Simulation summary

Q: What does HSE06 give for a native nitrogen interstitial in wurtzite GaN (charge 0, spin 1/2, about Cs symmetry, nucleus: Ga with 4 N at 1.90 to 1.93 Å, 1.9 Å from the atom with the most spin) (remark: the isotropic part lacks core polarization)?
A: The smallest-magnitude principal value of the ⁶⁹Ga hyperfine tensor is -69.0 MHz, the intermediate-magnitude principal value of the ⁶⁹Ga hyperfine tensor is -74.4 MHz and the gallium-69 hyperfine parameter along the principal axis of strongest coupling is -81.5 MHz.